DFT results

With r2SCAN, we obtain for tetragonal ZnRh4Ti5 in P4/mmm a real part of the dielectric constant at a wavelength of 633 nm of -0.28 and an ε″(633 nm) of 15.